DFT results

Calculations on Ca₃Ge₉B₃₆C in R3m with DFT-r2SCAN yield a hydrostatic piezoelectric coefficient of 0.0 pC/N, a least principal strain coefficient in a field along the polar axis of 0.0 pC/N, a largest piezoelectric shear coefficient of 0.0 pC/N and a largest coupling of a shear thickness vibration of 0.0 %.
Calculations on Li2ZnGeO4 in Pc with r²SCAN+rVV10 yield a hydrostatic piezoelectric coefficient of 0.6 pC/N, a largest piezoelectric shear coefficient of 12.7 pC/N and a largest coupling of a shear thickness vibration of 11.8 %.
Calculations on BaGeSi₃O₉ in P-6c2 with DFT-r2SCAN yield a hydrostatic piezoelectric coefficient of 0.0 pC/N, a largest piezoelectric shear coefficient of 0.8 pC/N and a largest coupling of a shear thickness vibration of 0.1 %.
With r²SCAN+rVV10, we obtain for stannite-type Cu₂ZnSiTe₄ a hydrostatic piezoelectric coefficient of 0.0 pC/N, a largest piezoelectric shear coefficient of 2.54 pC/N and a largest coupling of a shear thickness vibration of 0.1 %.
Calculations on Li₁₁TiBi₅ in Cm with DFT-r2SCAN yield a hydrostatic piezoelectric coefficient of 4.0 pC/N, a largest piezoelectric shear coefficient of 12.2 pC/N and a largest coupling of a shear thickness vibration of 1.3 %.
With r²SCAN+rVV10, we obtain for hexagonal GaN a hydrostatic piezoelectric coefficient of 0.1 pC/N, a least principal strain coefficient in a field along the polar axis of -1.42 pC/N, a largest piezoelectric shear coefficient of 3.9 pC/N and a largest coupling of a shear thickness vibration of 2.3 %.
Calculations on GeS2 in I-42d with DFT-r2SCAN yield a hydrostatic piezoelectric coefficient of 0.0 pC/N, a largest piezoelectric shear coefficient of 12.3 pC/N and a largest coupling of a shear thickness vibration of 0.6 %.
With DFT-r2SCAN, we obtain for Mg2CdS3 in Cmc21 a hydrostatic piezoelectric coefficient of 0.3 pC/N, a least principal strain coefficient in a field along the polar axis of -5.1 pC/N, a largest piezoelectric shear coefficient of 14.56 pC/N and a largest coupling of a shear thickness vibration of 7.1 %.